Calculated properties

When Cu_Ge⁰ (site 2 of 3) in tetragonal ZnCu₃Ca₂Ge₄ (space group P-4m2) (30-atom cell, from the pure elements) is calculated with GGA-PBEsol, the formation enthalpy is 0.50 eV.
When a (100) slab of orthorhombic Zr₃SiN (space group Cmcm) (3.4 Å film) is calculated with HSEsol (remark: doubtful: it includes the strain energy of another functional's geometry), the surface energy is 2.17 J/m2.